r2SCAN predicts that an O atom (bonded to 1 In, 1 Ga and 1 Zn; 3.44 Å from the defect) at an O vacancy holding one H (charge +1; as H on metal; the missing O was bonded to 3 In; nearest metals In at 2.0 Å, In at 2.1 Å, In at 2.3 Å, Zn at 3.1 Å and In at 3.1 Å) in amorphous InGaZnO4 (remark: not checked against measurements; a learned potential made the glass; without the cell's charged background, about 0.2 eV higher per unit of positive charge; with the core hole its sign may differ) has an O 1s XPS binding energy shift (initial-state approximation) referenced to the mean of all O sites in the defect-free film of -0.48 eV and a ΔEB(O 1s, initial state) with respect to the same site in the defect-free cell of 0.00 eV.